* K₂AgVS₄ (Fddd, orthorhombic): HSE06 theoretical least direct gap 2.40 eV, theoretical band gap with spin-orbit coupling 2.31 eV